Calculated properties

CoCu3Al5 [C2], Hg substituting for Al (next to 4 Cu), 1 in 20 by HSE06 (remark: doubtful: the cells may be in different spin or electronic states, so their differences needn't come from the stated change) → density of states within about 0.4 eV of the Fermi level 0.277 states/eV per atom, spin polarisation near the Fermi level -1.77 %, net spin moment of the cell 7.831 μB, largest spin moment on one atom 2.043 μB
(0001) Rh3Pt surface [P6_3/mmc, no. 194], 4.4 Å thick film by r²SCAN → mean distance to the nearest neighbour 2.647 Å, distance between the film's outermost nuclei 2.312 Å, shortest distance between two atoms 2.625 Å
(0 0 1) VMoTaO6 surface [P-42_1m, no. 113], 17.1 Å thick film by GGA-PBEsol → work function 4.23 eV
In2Ga2N3As [R3m, no. 160], neutral V_N center (next to 1 Ga), 32-atom cell, chemical potentials of the pure elements by r2SCAN+rVV10 (remark: doubtful: it includes the strain energy of another functional's geometry) → formation energy 1.90 eV